Calculated properties

Q: What does r²SCAN-D4/SMD//B3LYP-D4 with no outer waters and a literature proton hydration energy give for the aqueous half-reaction [Ru(C2H3N3)(H2O)5]³⁺ + e⁻ ⇌ [Ru(C2H3N3)(H2O)5]²⁺ (ligand, in any protonation state: 1,2,4-triazole) (remark: the same calculation in ωB97M-V/SMD missed its lab check; the method's mean absolute error on like measurements is 0.26 V)?
A: The E⁰ vs. standard hydrogen electrode is 0.51 V.

Q: What does r²SCAN-D4/SMD//B3LYP-D4 with no outer waters give for the aqueous half-reaction [Cr(OH)(H2O)5]²⁺ + H⁺ + e⁻ ⇌ [Cr(H2O)6]²⁺ (remark: the same calculation in ωB97M-V/SMD missed its lab check; the method's mean absolute error on like measurements is 0.26 V)?
A: The E⁰ vs. standard hydrogen electrode is -0.41 V.

Q: What does r²SCAN-D4/SMD//B3LYP-D4 with 12 explicit outer waters give for the aqueous half-reaction [Au(H2O)4]³⁺ + 2 e⁻ ⇌ [Au(H2O)2]⁺ + 2 H2O (remark: the method's mean absolute error on like measurements is 0.30 V)?
A: The E⁰ vs. standard hydrogen electrode is 1.20 V.

Task: estimate the LC-ωPBE-D3(BJ)/SMD//B3LYP-D4 with no outer waters result for the aqueous half-reaction [RuO3(OH)(H2O)]⁻ + H2O + 2 H⁺ + 2 e⁻ ⇌ [Ru(OH)5(H2O)]⁻ (remark: the same calculation in ωB97M-V/SMD missed its lab check; the method's mean absolute error on like measurements is 0.44 V).
Answer: E⁰ vs. standard hydrogen electrode 1.11 V